| Compound | Symmetry | Theory | Result |
|---|---|---|---|
| monoclinic C14H19NO2 | No. 4 | r²SCAN+rVV10 | mean Bader atomic volume of carbon 8.1 Å³; mean Bader atomic volume of hydrogen 6.4 Å³; mean Bader atomic volume of oxygen 17.8 Å³; mean Bader atomic volume of nitrogen 10.4 Å³ |
| orthorhombic intermetallic Sr2Ag5In5 | No. 47 | r2SCAN | mean Bader atomic volume of strontium 21.0 Å³; mean Bader atomic volume of silver 23.0 Å³; mean Bader atomic volume of indium 25.9 Å³ |
| rhombohedral sodium barium lead bromide (Na2BaPbBr6) | No. 146 | r²SCAN+rVV10 | mean Bader atomic volume of sodium 9.4 Å³; mean Bader atomic volume of barium 29.2 Å³; mean Bader atomic volume of lead 26.5 Å³; mean Bader atomic volume of bromine 42.6 Å³ |
| tetragonal cadmium zinc oxide (Cd4ZnO5) | No. 79 | r2SCAN | mean Bader atomic volume of cadmium 13.7 Å³; mean Bader atomic volume of zinc 9.5 Å³; mean Bader atomic volume of oxygen 12.0 Å³ |
| orthorhombic Sr2Pd6AsTe | No. 59 | r2SCAN | mean Bader atomic volume of strontium 19.1 Å³; mean Bader atomic volume of palladium 22.0 Å³; mean Bader atomic volume of arsenic 18.8 Å³; mean Bader atomic volume of tellurium 26.4 Å³ |
| trigonal barium palladium phosphide (Ba2Pd12P7) | No. 147 | r2SCAN | mean Bader atomic volume of barium 22.2 Å³; mean Bader atomic volume of palladium 16.3 Å³; mean Bader atomic volume of phosphorus 15.6 Å³ |
| monoclinic potassium iron gallium fluoride (KFeGaF6) | No. 15 | r²SCAN+U | mean Bader atomic volume of potassium 20.6 Å³; mean Bader atomic volume of iron 10.1 Å³; mean Bader atomic volume of gallium 6.5 Å³; mean Bader atomic volume of fluorine 15.9 Å³ |
| orthorhombic RbPbPS4 | No. 19 | r²SCAN+rVV10 | mean Bader atomic volume of rubidium 28.7 Å³; mean Bader atomic volume of lead 23.6 Å³; mean Bader atomic volume of phosphorus 9.8 Å³; mean Bader atomic volume of sulfur 30.8 Å³ |
| CsRbAt2O6 | Pm | r2SCAN | mean Bader atomic volume of cesium 30.7 Å³; mean Bader atomic volume of rubidium 24.9 Å³; mean Bader atomic volume of astatine 16.4 Å³; mean Bader atomic volume of oxygen 16.2 Å³ |
| triclinic bismuth magnesium oxide (Bi4MgO8) | No. 1 | r2SCAN | mean Bader atomic volume of bismuth 17.8 Å³; mean Bader atomic volume of magnesium 5.4 Å³; mean Bader atomic volume of oxygen 15.7 Å³ |
| CaRhIrGe2 | I-4m2 | r2SCAN | mean Bader atomic volume of calcium 13.3 Å³; mean Bader atomic volume of rhodium 19.1 Å³; mean Bader atomic volume of iridium 22.3 Å³; mean Bader atomic volume of germanium 17.4 Å³ |
| cubic potassium silver copper fluoride (K2AgCuF6) | No. 225 | r²SCAN+U | mean Bader atomic volume of potassium 19.2 Å³; mean Bader atomic volume of silver 15.7 Å³; mean Bader atomic volume of copper 7.5 Å³; mean Bader atomic volume of fluorine 14.1 Å³ |
| trigonal K3TmSb2O6 | No. 164 | r2SCAN | mean Bader atomic volume of potassium 19.1 Å³; mean Bader atomic volume of thulium 12.2 Å³; mean Bader atomic volume of antimony 26.1 Å³; mean Bader atomic volume of oxygen 16.4 Å³ |
| rhombohedral manganese indium hafnium oxide (MnIn2HfO6) | No. 146 | r²SCAN+U | mean Bader atomic volume of manganese 10.4 Å³; mean Bader atomic volume of indium 12.0 Å³; mean Bader atomic volume of hafnium 10.2 Å³; mean Bader atomic volume of oxygen 13.4 Å³ |
| orthorhombic nickel iron fluoride (NiFeF4) | No. 30 | r²SCAN+U | mean Bader atomic volume of nickel 8.8 Å³; mean Bader atomic volume of iron 9.6 Å³; mean Bader atomic volume of fluorine 12.8 Å³ |
| tetragonal Ba2TaSe2S2 | No. 139 | r²SCAN+rVV10 | mean Bader atomic volume of barium 26.5 Å³; mean Bader atomic volume of tantalum 12.8 Å³; mean Bader atomic volume of selenium 37.5 Å³; mean Bader atomic volume of sulfur 24.0 Å³ |
| Bi2RuO5 | P21/c | r2SCAN | mean Bader atomic volume of bismuth 19.8 Å³; mean Bader atomic volume of ruthenium 11.1 Å³; mean Bader atomic volume of oxygen 13.5 Å³ |
| TbVO2(SeO3)2 | P21/m | r2SCAN | mean Bader atomic volume of terbium 13.3 Å³; mean Bader atomic volume of vanadium 6.7 Å³; mean Bader atomic volume of selenium 14.2 Å³; mean Bader atomic volume of oxygen 13.5 Å³ |
| monoclinic intermetallic MgPd5 | No. 12 | r2SCAN | mean Bader atomic volume of magnesium 5.3 Å³; mean Bader atomic volume of palladium 17.0 Å³ |
| VTc | Pm-3m | r2SCAN | mean Bader atomic volume of vanadium 9.6 Å³; mean Bader atomic volume of technetium 17.6 Å³ |
| monoclinic intermetallic La8RuRhPt2 | No. 10 | r2SCAN | mean Bader atomic volume of lanthanum 30.0 Å³; mean Bader atomic volume of ruthenium 36.4 Å³; mean Bader atomic volume of rhodium 36.9 Å³; mean Bader atomic volume of platinum 40.5 Å³ |
| orthorhombic Hf3NiRu2GaAl2 | No. 38 | r2SCAN | mean Bader atomic volume of hafnium 13.7 Å³; mean Bader atomic volume of nickel 21.2 Å³; mean Bader atomic volume of ruthenium 24.3 Å³; mean Bader atomic volume of gallium 16.0 Å³; mean Bader atomic volume of aluminum 9.4 Å³ |
| orthorhombic CuSi2P3 | No. 44 | r2SCAN | mean Bader atomic volume of copper 13.9 Å³; mean Bader atomic volume of silicon 9.0 Å³; mean Bader atomic volume of phosphorus 25.1 Å³ |
| triclinic lead indium uranium bromide (PbIn2UBr8) | No. 2 | r²SCAN+U | mean Bader atomic volume of lead 26.1 Å³; mean Bader atomic volume of indium 33.1 Å³; mean Bader atomic volume of uranium 20.4 Å³; mean Bader atomic volume of bromine 41.3 Å³ |
| ThNi2Zn | R-3m | r2SCAN | mean Bader atomic volume of thorium 22.7 Å³; mean Bader atomic volume of nickel 15.7 Å³; mean Bader atomic volume of zinc 14.3 Å³ |
| orthorhombic lithium cyanide | No. 62 | r2SCAN | mean Bader atomic volume of lithium 3.5 Å³; mean Bader atomic volume of carbon 19.0 Å³; mean Bader atomic volume of nitrogen 22.6 Å³ |
| monoclinic palladium ditelluride | No. 12 | r²SCAN+rVV10 | mean Bader atomic volume of palladium 18.6 Å³; mean Bader atomic volume of tellurium 28.4 Å³ |
| orthorhombic Tl2AgBr2Cl2 | No. 25 | r²SCAN+rVV10 | mean Bader atomic volume of thallium 30.1 Å³; mean Bader atomic volume of silver 22.3 Å³; mean Bader atomic volume of bromine 34.9 Å³; mean Bader atomic volume of chlorine 29.8 Å³ |
| SrNi2In9 | P6/mmm | r2SCAN | mean Bader atomic volume of strontium 24.1 Å³; mean Bader atomic volume of nickel 15.5 Å³; mean Bader atomic volume of indium 25.4 Å³ |
| monoclinic C4H4CoN2O6V2 | No. 15 | r²SCAN+rVV10 | mean Bader atomic volume of cobalt 8.7 Å³; mean Bader atomic volume of vanadium 7.0 Å³; mean Bader atomic volume of carbon 9.5 Å³; mean Bader atomic volume of oxygen 14.9 Å³; mean Bader atomic volume of nitrogen 13.3 Å³; mean Bader atomic volume of hydrogen 5.4 Å³ |
| cubic tungsten manganese carbide (W6Mn6C) | No. 227 | r2SCAN | mean Bader atomic volume of tungsten 15.7 Å³; mean Bader atomic volume of manganese 10.8 Å³; mean Bader atomic volume of carbon 9.8 Å³ |
| Ce6CoBr10 | P-1 | r²SCAN+rVV10 | mean Bader atomic volume of cerium 23.3 Å³; mean Bader atomic volume of cobalt 28.6 Å³; mean Bader atomic volume of bromine 39.1 Å³ |